Compound, System, Functional, Remark, Ionization energy [eV]
Bi1 S1 Sb1 Te2, "2D sheet, bilayer, 0° twist, Te atop Sb", r2SCAN+D3(BJ), doubtful, 6.20
MoTe2, "sheet, two layers, turned 180°, Te over Te", r2SCAN+rVV10, -, 5.08
Bi1 Sb1 Sn1 Te4, 2D sheet, rev-vdW-DF2, -, 5.21
In1 Te1, 2D sheet, HSE06, -, 5.88
GaS, "sheet, two layers, parallel, S over Ga", PBE+D3, -, 6.00
TiS2, sheet, HSE06, -, 6.05
Mo1 Se2, "2D sheet, 2L, parallel orientation, Se eclipsing Se", PBE+SOC, -, 5.23
Mo1 S2, "2D sheet, 180°-twisted bilayer, S-on-S stacking", HSE06, -, 6.12
S2 Zr1, "2D sheet, 2L, θ = 0°, S aligned over a deeper S atom", HSE06, -, 7.02
Ga1 In1 Se1 Te1, "2D sheet, bilayer, 0° twist, Se atop Te", HSE06@PBE, doubtful, 4.95
ZrSSe, "sheet, two layers, turned 180°, S over Se", PBE+D3(BJ), doubtful, 5.80
S2 W1, "2D sheet, 2L, θ = 180°, S atop W", r2SCAN+rVV10, -, 5.52
Mo1 S1 Te1, 2D sheet, PBE+D3(BJ), doubtful, 4.46
WSTe, sheet, PBE+D3(BJ), doubtful, 4.34
ordered In₀.₅Ga₀.₅Se, 2D sheet, HSEsol, doubtful, 6.42
GeBi2Te4, "sheet, two layers, parallel, Te over Te", LDA, doubtful: the smearing may have much effect on the result, 4.39
Bi1 Sb1 Se2 Te1, "2D sheet, bilayer, 0° twist, Se atop Te", PBE+D3(BJ), -, 5.28
Se2 Sn1, 2D sheet, PBE+D3(BJ), -, 5.96
Hg1 Pb1 Te2, 2D sheet, r2SCAN+rVV10, -, 5.44
CdInAlS4, "sheet, two layers, turned 180°, S over S", r2SCAN+rVV10, doubtful, 5.26
ordered GaTe₀.₅Se₀.₅, "2D sheet, bilayer, 180° twist, Te above a hollow site", HSE06@PBE, doubtful, 5.84
S2 Sn1, "2D sheet, two monolayers stacked with a 180° twist, sulfur above deeper-lying sulfur", LDA, -, 6.81
BN, "sheet, two layers, turned 180°, N over a hollow", rev-vdW-DF2, -, 6.02
Pt1 Se2, "2D sheet, two monolayers stacked with a 180° twist, selenium above deeper-lying selenium", LDA, doubtful, 5.12
Ge1 Sb2 Te4, 2D sheet, PBE, doubtful, 4.55
GaSe, "sheet, two layers, turned 180°, Se over Ga", HSE06@PBE, -, 5.90
Br1 P1 Zn2, "2D sheet, bilayer, 0° twist, Br atop Zn", PBE+D3(BJ), doubtful, 4.06
Mo1 Se1 Te1, "2D sheet, 2L, θ = 180°, Te atop Mo", PBE+D3(BJ), doubtful, 5.44
ordered In₀.₅Ga₀.₅Te, "2D sheet, 2L, θ = 180°, Te atop Ga", PBE+D3(BJ), doubtful, 4.89
Cl2 Pb1, "2D sheet, bilayer, 0° twist, Cl atop Pb", LDA, -, 7.18
Ca1 Cl2, "2D sheet, 2L, θ = 0°, Cl aligned over a deeper Cl atom", r2SCAN+D3(BJ), -, 8.43
BiSbSe3, sheet, HSE06, doubtful, 6.09